First-principles data

CdGeN<sub>2</sub> (I-42d), cadmium-site gallium (GaCd), site fraction 1/10 | HSE06 | calculated widest gap near the Fermi level 1.840 eV | calculated gap between filled and empty levels 0.000 eV
CLaN<sub>2</sub>O<sub>2</sub>Y (P3m1) | r2SCAN | calculated widest gap near the Fermi level 4.256 eV | calculated gap between filled and empty levels 4.256 eV
Cr<sub>3</sub>InMg<sub>2</sub>S<sub>8</sub> (R-3m) | HSE06 (remark: not the ground state) | calculated widest gap near the Fermi level 2.256 eV | calculated gap between filled and empty levels 2.256 eV | largest spin moment on one atom 3.058 μB
ZnTiN2 (Pna21) | HSE06 | calculated widest gap near the Fermi level 3.533 eV | calculated gap between filled and empty levels 3.533 eV